Q: What does MACE-MPA-0 (machine-learned potential) give for the (100) surface of tetragonal BaFe2As2 (space group I4/mmm) (7.9 Å film)?
A: The surface energy is 0.9 J/m².

Q: What does r2SCAN+rVV10 give for a two-dimensional structure of 3R-molybdenum(IV) selenide (space group R3m, no. 160) (2 layers thick)?
A: The ionization potential is 5.3 eV.

Q: What does PW91 give for a (101̄0) slab of ordered Cd₀.₅Zn₀.₅S (space group P6₃mc, no. 186) (thickness t = 6.9 Å)?
A: The electron affinity is 4.4 eV.

Q: What does PET-OMAD-S (machine-learned potential) give for a (112̄0) slab of ordered Ga₀.₅Al₀.₅P₀.₅As₀.₅ (space group P3m1, no. 156) (thickness t = 3.9 Å)?
A: The surface energy is 0.7 J/m².